DFT results

1. ScNb3C4 (space group Cmmm), (201) surface: RPBE ΔE_H (RPBE) -0.17 eV, OH adsorption energy (RPBE) 0.072 eV, RPBE-calculated ΔE_ads(H) − ΔE_ads(OH) -0.24 eV
2. Ga2GeTe (space group I-42d), (110) surface, slab: large: RPBE (remark: relaxed again to a volume 10% larger than its try's) ΔE_H (RPBE) 0.33 eV
3. LaNiSn2 (space group Cmcm), (131) surface: RPBE ΔE_H (RPBE) -0.02 eV
4. (10-1)-oriented Co2 Hf2 In5 Zr2 surface (space group P2/m): RPBE ΔE_H (RPBE) -0.39 eV, ΔE_N (RPBE) -0.76 eV, RPBE adsorption energy of H relative to that of N 0.36 eV
5. (130)-oriented C2 Ga1 Nb4 surface (space group Cmcm): RPBE ΔE_H (RPBE) -1.15 eV
6. chalcopyrite ZnSiP2 (space group I-42d), (110) surface: RPBE ΔE_H (RPBE) 0.06 eV
7. Bi4 La5 Te1 (space group Immm): RPBE ΔE_H (RPBE) 0.31 eV, OH adsorption energy (RPBE) -1.12 eV, RPBE-calculated ΔE_ads(H) − ΔE_ads(OH) 1.43 eV
8. (010)-oriented Hg1 Mg2 Te3 surface (space group Cc): RPBE (remark: relaxed again to a volume 8% larger than its try's) ΔE_H (RPBE) 1.27 eV
9. (001)-oriented B1 W2 surface (space group I4/mcm): RPBE ΔE_H (RPBE) -0.71 eV, OH adsorption energy (RPBE) -1.095 eV, RPBE-calculated ΔE_ads(H) − ΔE_ads(OH) 0.38 eV
10. (10-10)-oriented Al1 N3 Zr4 surface (space group P63/mmc): RPBE ΔE_H (RPBE) -0.73 eV
11. (100)-oriented Ca1 Pd4 Sn2 surface (space group P42/mnm): RPBE ΔE_H (RPBE) -0.24 eV, ΔE_O (RPBE) -0.17 eV, RPBE adsorption energy of H relative to that of O -0.07 eV
12. As1 Ge1 La4 Te2 (space group P2/m): RPBE ΔE_H (RPBE) 0.01 eV, OH adsorption energy (RPBE) -1.15 eV, RPBE-calculated ΔE_ads(H) − ΔE_ads(OH) 1.15 eV
13. (20-1)-oriented Cu1 Sr2 Zn2 surface (space group C2/m): RPBE (remark: relaxed again to a volume 10% larger than its try's) ΔE_H (RPBE) -0.26 eV
14. (001)-oriented Cd1 Cu2 S2 Sn1 Te2 surface (space group Fmm2): RPBE (remark: relaxed again to a volume 9% larger than its try's) ΔE_H (RPBE) 0.46 eV
15. (001)-oriented Fe1 Rh1 Sb4 surface (space group P-1): RPBE ΔE_H (RPBE) -0.04 eV, OH adsorption energy (RPBE) 0.27 eV, RPBE-calculated ΔE_ads(H) − ΔE_ads(OH) -0.31 eV
16. Ir1 Si1 Ti1 (space group Pnma): RPBE ΔE_H (RPBE) -0.56 eV, RPBE-calculated ΔE_ads(H) − ΔE_ads(OH) 0.35 eV
17. (0001)-oriented Co2 I1 Pr2 surface (space group P63/mmc): RPBE ΔE_H (RPBE) -0.44 eV, ΔE_S (RPBE) -2.072 eV, RPBE adsorption energy of H relative to that of S 1.64 eV
18. (11-20)-oriented Co1 Ga2 Hf6 surface (space group P-62m): RPBE ΔE_H (RPBE) -1.04 eV
19. Hf5N2 (space group C2/c): RPBE ΔE_H (RPBE) -1.11 eV
20. (0001)-oriented μ-Ta7Fe6 surface: RPBE ΔE_H (RPBE) -0.79 eV, OH adsorption energy (RPBE) -1.56 eV, RPBE-calculated ΔE_ads(H) − ΔE_ads(OH) 0.76 eV
21. HfPd8 (space group I4/mmm): RPBE ΔE_H (RPBE) -0.29 eV
22. Co1 Si1 Ta1 (space group Pnma), slab: large: RPBE ΔE_H (RPBE) -0.86 eV
23. (10-10)-oriented Bi1 Pd2 Te1 surface (space group P-6m2): RPBE ΔE_H (RPBE) -0.16 eV
24. ordered Ta0.4Nb0.6 (space group I4/mmm), slab: large: RPBE ΔE_H (RPBE) -0.858 eV, CO adsorption energy (RPBE) -2.22 eV, RPBE-calculated ΔE_ads(H) − ΔE_ads(CO) 1.37 eV